Calculated properties

We ran harmonic transition-state theory on RPBE//rev-vdW-DF2 on the reaction Ti(CH3)2Cp2* → Ti(CH3)2(Cp)* + (Cp)* on Si-terminated C54-TiSi2(111) precovered with 2.8 (Cp) per nm² (1.82 nm² cell) (remark: may be too fast, as any rise to the separated fragments isn't counted) and found that its decadic logarithm of the reactive sticking coefficient at 300 °C in the absence of blocking by the layer is -37.0.

We ran DD-PBE0 on HSE06 geometries on the (Ti_Si + Mg_Si) complex in 4H-SiC (polytype: 4H, charge: -1, electron spin: 1/2, sites: quasi-cubic Si + quasi-cubic Si, symmetry: ~C1) and found that its integrated spin density summed over all C sites is 0.87 electrons, its integrated spin density summed over all Mg sites is 0.05 electrons, its integrated spin density summed over all Si sites is 0.04 electrons and its integrated spin density summed over all Ti sites is 0.04 electrons.

When the (Mn_Ga + Cd_Ga) complex in wurtzite GaN (charge -1, spin 2, about Cs symmetry, nucleus: Ga with 4 N at 1.95 Å, 3.18 Å from the atom with the most spin, mean of 2 alike) is calculated with PBEsol on HSE06 geometries, the atomic spin population (Voronoi partitioning) is 0.007 electrons.

When a lone Bi adatom at a step of W(110) whose edge runs along a close-packed row is calculated with GGA-PBEsol (remark: the same calculation in r2SCAN+rVV10 missed its lab check on metal adatoms), the E_ads at the step foot (vs. free atom, negative = bound) is -5.124 eV.

We ran HISS on a near-interface N dangling bond with three Ga back bonds for Si₃N₄ on polar-oriented Al₀.₂₅Ga₀.₇₅N (0.9 Å into the Al0.25Ga0.75N from interface 2, the N face, (000-1), of Al0.25Ga0.75N against Si3N4, total charge 0, reaction: N-H → bare N + H on a nearby anion) (remark: one path at one site in one model; not checked against measurements) and found that its activation energy of the forward reaction is 0.58 eV, its activation energy of the reverse reaction is 0.46 eV and its ΔE_rxn is 0.13 eV.

When the (Mg_C + Al_C) complex in cubic C (Fd3̄m) (charge +1, spin 1, about C3v symmetry, nucleus: C with 4 C at 1.53 to 1.55 Å, 2.38 Å from the atom with the most spin, mean of 3 alike) is calculated with DD-PBE0 on HSE06 geometries, the isotropic ¹³C hyperfine coupling constant is 10.9 MHz, the anisotropic ¹³C HFC A_aniso (A∥ = A_iso + 2A_aniso) is 2.21 MHz and the atomic spin population (Voronoi partitioning) is 0.031 electrons.

When an O atom (bonded to 1 Ga and 2 Zn; 3.44 Å from the defect) at interstitial H (charge -1; as H on metal; nearest metals Ga at 1.7 Å, Ga at 1.8 Å, Ga at 2.8 Å, Ga at 3.0 Å and Ga at 3.6 Å) in Ga-Zn-O in the amorphous phase (Ga:Zn at. ratio 5:1) is calculated with r²SCAN (remark: such values missed their lab check; a learned potential made the glass; usually not the lowest form at this charge; includes a lasting rearrangement of the glass), the NQCC C_Q for ¹⁷O is 4.70 MHz and the quadrupolar asymmetry parameter η_Q is 0.65.

When adsorbed ZrCl₄ on clean ZrN(100) (not dissociated, surface concentration 0.73E14 cm-2) is calculated with r2SCAN+rVV10, the shortest Cl_ads–Zr_surf bond distance is 2.63 Å, the shortest Zr_ads–N_surf bond distance is 2.15 Å and the largest change in zirconium-chlorine bond length on adsorption is 0.212 Å.

When a C atom (bonded to 2 H and 2 C) of intact adsorbed CpH on Ir(111) surface with a 1/4 ML (2×2) oxygen overlayer in fcc hollow sites (adsorbed at a surface density of 0.98 × 10¹⁴ per cm²) is calculated with r2SCAN+rVV10 (remark: a bond of the surface opens), the shortest C–H bond length is 1.09 Å, the maximum C–H bond length is 1.10 Å, the shortest C-C bond distance is 1.52 Å, the d_max(C–C) is 1.55 Å and the z coordinate relative to the highest non-hydrogen atom of the slab without adsorbate is 1.7 Å.

We ran PW6B95-D3(BJ)//ωB97X-D3(BJ) on the gas-phase oxidative-addition pathway from Ir(CH₂CHCH₂)(CO)₃ + CH₃OH to IrH(CH₂CHCH₂)(CH₃O)(CO)₃ (remark: the same calculation in ωB97M-V missed its lab check on activation energies) and found that its singlet TS enthalpy relative to isolated reactants (T = 298 K) is 195.8 kJ/mol.

We ran r2SCAN on HSE06 geometries on the point defect Coᵢ in alpha-Al₂O₃ (charge +2, spin 3/2, about Ci symmetry, nucleus: Co with 6 O at 1.98 to 1.99 Å and 2 Al at 2.25 Å, part of the defect and with the most spin) (remark: transition-metal guests' couplings missed their lab check; the orbital term is left out, and may be large; in a test radical the isotropic part was over 25% off the all-electron value) and found that its ⁵⁹Co isotropic hyperfine parameter a is -144 MHz and its ⁵⁹Co anisotropic HFCC T (A_∥ = a_iso + 2T) is -40.9 MHz.

When Ca migration by the vacancy mechanism in V2N (P-31m) (on V's site, paired with a vacancy of V) is calculated with optB86b-vdW on r2SCAN geometries (remark: not checked against measurements; activation energies built on it missed their lab check), the migration barrier in all three dimensions is 3.45 eV and the highest saddle-point energy for solute jumps, relative to the most stable solute–vacancy pair is 3.32 eV.

When a C atom (bonded to 3 H and As; one of 3 alike) of intact adsorbed AsMe3 on pristine Cu(111) (adsorbed at a surface density of 1.14 × 10¹⁴ per cm²) is calculated with r2SCAN+rVV10, the r(C-H) is 1.09 Å, the r(C-As) is 1.95 Å and the z coordinate relative to the highest non-hydrogen atom of the slab without adsorbate is 3.3 Å.

When a vacuum-separated ZrO₂ (1̄11) slab containing 6 cation layers and constructed from the monoclinic structure (space group P21/c) (with 2 H2O taken up on each face, doped with 1 Al for Zr and 1 interstitial H per 44 Å² cell, dopants in the outermost cation layer) is calculated with r2SCAN on r2SCAN+rVV10 geometries (remark: the same calculation in r2SCAN+rVV10 missed its lab check), the dopant segregation energy referenced to the central layers of the film (negative values favour segregation) is -0.907 eV per Al.

We ran ωB97M-V//ωB97X-D3(BJ) on the gas-phase formation of GeH₂F₂ and H₂ from GeH₃F and HF by protonolysis and found that its Eckart tunneling coefficient of the highest-lying transition state at 100 °C is 2.4, its Eckart tunneling coefficient of the highest-lying transition state at 200 °C is 1.7, its Eckart tunneling coefficient of the highest-lying transition state at 300 °C is 1.4 and its Eckart tunneling coefficient of the highest-lying transition state at 400 °C is 1.3.

When a single interstitial Mo atom in a-Ta₃N₅ (charge state q = +2, lowest-energy site per supercell, averaged over supercells) is calculated with r²SCAN (remark: a learned potential made the glass), the q_Bader(Mo) is 1.70 e and the total spin moment M_tot is 0.0 μ_B.